Simulation summary

compound & symmetry & system & method & remark & result \\
\hline
rhombohedral manganese(II) carbodiimide (MnCN$_2$) & R-3m & Ge on the N site, 1 in 16 & r2SCAN+rVV10 & - & cell spin magnetic moment 1 μ_B; max. atomic spin moment m$_s$ 4.357 μ_B \\
cubic ZnCd$_3$Se$_4$ & P-43m & vanadium on the Zn site, 1 in 4 & vdW-DF-cx & doubtful: it includes the strain energy of another functional's geometry & substitution energy E$_{sub}$ 1.4 eV \\
Al2AsSb & C2/m & Ge substituting for Sb, 1 in 18 & DFT-LDA & - & density of states N(E) averaged over approximately E$_F$ ± 0.4 eV 0.379 states/eV per atom \\
LaPd3In2 & P63/mmc & - & hybrid DFT (HSE06) & - & ΔH$_f$ -0.9 eV/atom \\
tetragonal La$_4$AgAl (101) surface & P4/mmm & 10.9 Å film & DFT (r2SCAN) & - & average distance from each atom to its closest neighbor 3.158 Å; film thickness measured between the outermost atomic centers 10.09 Å; separation of the closest pair of atoms 3.087 Å \\
rhombohedral CuFeSb & R-3m & Mo on the Fe site, 1 in 8 & DFT (r2SCAN) & - & density of states N(E) averaged over approximately E$_F$ ± 0.4 eV 0.562 states/eV per atom; spin polarisation near the Fermi level -34.00 %; cell spin magnetic moment 16.59 μ_B; max. atomic spin moment m$_s$ 2.520 μ_B \\
orthorhombic VGa$_2$O$_4$ & Imma & Mo on the vanadium site, 1 in 4 & DFT (PBEsol) & - & density of states N(E) averaged over approximately E$_F$ ± 0.4 eV 0.234 states/eV per atom; spin polarisation near the Fermi level 19.79 %; cell spin magnetic moment 0.198 μ_B; max. atomic spin moment m$_s$ 1.966 μ_B \\
WMo2Ge3Si3 & Cm & neutral Mo vacancy (next to 6 Ge and 4 Si), 27-atom cell, from the pure elements & MACE-MPA-0 (machine-learned potential) & - & defect formation enthalpy ΔH$_f$ 2.3 eV \\